DFT results

Within DFT (LDA), Ge2 Sb1 Te5 V1 (P3m1, No. 156) (-0.5% [11-20] uniaxial strain) is found to have a net magnetization of 0.23 μ_B/atom.
Ge2 Si2 Ta1 W1 (C2/m, No. 12) was studied in PET-MAD-S 1.6 (machine-learned potential), where its formation energy per atom equals -0.13 eV per atom.